DFT results

compound	space group	system	functional	remark	result
CrHf₂N₅Zr₂	Immm, No. 71	FM	DFT-PBEsol	-	lattice parameter a 3.156 Å; unit-cell parameter b 4.484 Å; cell length c 15.65 Å; density 9.919 g/cm^3; average nearest-neighbor distance 2.193 Å
SeSn₃Te₂	P3m1, No. 156	P3m1 ordering, 33% unlike pairs	r²SCAN0	doubtful: it includes the strain energy of another functional's geometry	total energy minus that of the P3̄m1 configuration in which 33% of pairs are unlike -0.149 meV/atom
HfInPt	P6̄2m, No. 189	-	MACE-MPA-0 (machine-learned potential)	-	volume 19.3 Å³/atom
Ag₂Al₃Cu	P4/mmm, No. 123	-	DFT-r2SCAN	-	density of states within about 0.2 eV of the Fermi energy 0.331 states/eV per atom
CoNbRu₃Ta₃	Amm2, No. 38	sheared by +1.5% between the [100] and [001] axes	MS-PBEl	doubtful: the average over energy may be far from the value at the Fermi level itself, and can even change the other way	density of states within about 0.2 eV of the Fermi energy 0.838 states/eV per atom
SbIn3S4Te2	Cm	-	DFT-r2SCAN	-	volume 32.8 Å³/atom
CuIr₃Mn₄Rh₄Si₄	P4̄3m, No. 215	-	DFT-PBEsol	-	net magnetization 1.12 Bohr magnetons per atom
NbSiSe	P4/nmm	+0.8% biaxial strain in the (001) plane	SOGGA	-	density of states within about 0.2 eV of the Fermi energy 0.453 states/eV per atom